Crystal	Space group	Method	Result
ordered AlP0.75As0.25	R3m	SevenNet-l3i5 (machine-learned potential)	polycrystalline shear modulus in the Voigt-Reuss-Hill approximation 38.82 GPa; aggregate Young's modulus Y (VRH) 100.6 GPa; elastic modulus C11 144.7 GPa; elastic modulus C12 57.62 GPa; elastic modulus C13 45.32 GPa; elastic modulus C33 151.6 GPa
Cd4Se2STe	Amm2	PET-OMat-S (machine-learned potential)	polycrystalline shear modulus in the Voigt-Reuss-Hill approximation 14.25 GPa; aggregate Young's modulus Y (VRH) 38.53 GPa; maximum phonon frequency at Γ (simulation cell) 233.0 cm⁻¹; mixing energy relative to Cd4S3Te and Cd4Se3Te in the Amm2 structure 4.570 meV atom⁻¹; Voigt-Reuss-Hill Poisson ratio ν_VRH 0.352; longitudinal sound speed in the polycrystalline material 3.455 km/s
Sc3AlGaN5	Cmcm	PET-OMAD-S (machine-learned potential)	polycrystalline shear modulus in the Voigt-Reuss-Hill approximation 155.6 GPa; aggregate Young's modulus Y (VRH) 375.6 GPa; maximum phonon frequency at Γ (simulation cell) 728.6 cm⁻¹; mixing energy relative to Sc3Ga2N5 and Sc3Al2N5 in the I4/mmm structure 0.556 meV atom⁻¹; Voigt-Reuss-Hill Poisson ratio ν_VRH 0.207; longitudinal sound speed in the polycrystalline material 9.335 km/s
ordered In0.75Ga0.25Sb	P-43m	PET-MAD-S 1.6 (machine-learned potential)	polycrystalline shear modulus in the Voigt-Reuss-Hill approximation 21.66 GPa; aggregate Young's modulus Y (VRH) 55.74 GPa; elastic modulus C11 62.58 GPa; elastic modulus C12 34.08 GPa; elastic modulus C44 28.68 GPa; maximum phonon frequency at Γ (simulation cell) 192.6 cm⁻¹
TiTa2Si6	C222	PET-OMAD-S (machine-learned potential)	polycrystalline shear modulus in the Voigt-Reuss-Hill approximation 118.6 GPa; aggregate Young's modulus Y (VRH) 286.9 GPa; Voigt-Reuss-Hill Poisson ratio ν_VRH 0.210; longitudinal sound speed in the polycrystalline material 6.546 km/s; transverse sound velocity v_t of the polycrystalline aggregate 3.966 km/s; Debye characteristic temperature from elastic data 539.5 K
Sb2Sn2O7	Fd-3m	SevenNet-0 (machine-learned potential)	polycrystalline shear modulus in the Voigt-Reuss-Hill approximation 65.01 GPa; aggregate Young's modulus Y (VRH) 172.1 GPa; elastic modulus C11 259.8 GPa; elastic modulus C12 114.4 GPa; elastic modulus C44 60.31 GPa; maximum phonon frequency at Γ (simulation cell) 672.2 cm⁻¹
Co2AlFe	P4/mmm	PET-OMat-S (machine-learned potential)	polycrystalline shear modulus in the Voigt-Reuss-Hill approximation 98.98 GPa; aggregate Young's modulus Y (VRH) 251.4 GPa; mixing energy relative to CoFe and CoAl in the Pm-3m structure 7.745 meV atom⁻¹
In2GaAlAs4	Cm	PET-OMAD-S (machine-learned potential)	polycrystalline shear modulus in the Voigt-Reuss-Hill approximation 29.01 GPa; aggregate Young's modulus Y (VRH) 74.74 GPa; Voigt-Reuss-Hill Poisson ratio ν_VRH 0.288; H_V (empirical estimate) 4.381 GPa; longitudinal sound speed in the polycrystalline material 4.363 km/s; transverse sound velocity v_t of the polycrystalline aggregate 2.381 km/s
MgZn3Sn2Si2O12	R3	rigid-ion Morse (force field)	polycrystalline shear modulus in the Voigt-Reuss-Hill approximation 67.88 GPa; aggregate Young's modulus Y (VRH) 177.9 GPa; elastic modulus C11 324.6 GPa; elastic modulus C12 139.1 GPa; elastic modulus C13 66.45 GPa; elastic modulus C33 248.2 GPa
InGaAlAs3	Imm2	PET-OMAD-S (machine-learned potential)	polycrystalline shear modulus in the Voigt-Reuss-Hill approximation 30.21 GPa; aggregate Young's modulus Y (VRH) 77.82 GPa
Cu2InAlO4	P-3m1	MACE-MPA-0+D3(BJ) (machine-learned potential)	polycrystalline shear modulus in the Voigt-Reuss-Hill approximation 42.39 GPa; aggregate Young's modulus Y (VRH) 115.3 GPa; elastic modulus C11 180.9 GPa; elastic modulus C12 81.23 GPa; elastic modulus C13 95.97 GPa; elastic modulus C33 416.1 GPa
Cs2HfS3	P21/m	DFT (PBEsol)	polycrystalline shear modulus in the Voigt-Reuss-Hill approximation 19.90 GPa; aggregate Young's modulus Y (VRH) 50.01 GPa